DFT results

* an O vacancy near the interface of Hf0.5Zr0.5O2/SiO2 on Si(001), 2.6 Å into the amorphous SiO2 from interface 3, the second interface of SiO2 with Hf0.5Zr0.5O2, at a site bonded to 1 Hf + 1 Si: TASK (remark: one site in one model; shallow levels aren't counted) stable charge with the Fermi level at the VBM of Si 2 e, stable charge with the Fermi level at the CBM of Si 0.00 e
* Al3Sc(111) / TaN(0001) (WC type, Ta-terminated) coincidence interface containing interstitial F, one impurity atom per 0.87 nm², near-coincidence match of 1:4 surface cells, in-plane rotation 0°, misfit accommodated by straining TaN -1.6% and -1.6%: r²SCAN (remark: not checked against measurements; an idealized interface, with no sites tried inside the TaN; the host has moments that may be an artifact; the conductor would break within itself first) free-surface segregation energy from an interstitial site in bulk Al3Sc (negative if bound) (solute on the Al3Sc fracture surface) -2.56 eV
* 3C-silicon carbide in No. 216, Ga_Si defect, charge state -1: r²SCAN distance from Ga to C (the 4 nearest C) 2.00 Å, stretching force constant between Ga and C (the 4 nearest C) 8.2 eV/Å²
* the reaction MoO2Br2* + Si* → MoO2Br* + SiBr* on Si-terminated tetragonal MoSi2(112) precovered with 12.1 O per nm², 1.24 nm² cell: optB88-vdW//rev-vdW-DF2 (remark: the same calculation in rev-vdW-DF2 missed its lab check on clean surfaces' barriers; the layer has a lower arrangement that the search missed; the barrier may be too high, as the path starts above the reactants' lowest state; the saddle has no imaginary mode on a rigid slab; the surface itself rearranges; the layer rearranges into a higher form than its reference, and a lower one may exist; may include a further rebuilding of the surface; the clean surface was searched harder than the layer; it binds differently on the clean surface) energy of the transition state less that on the clean surface, both relative to the gas 4.63 eV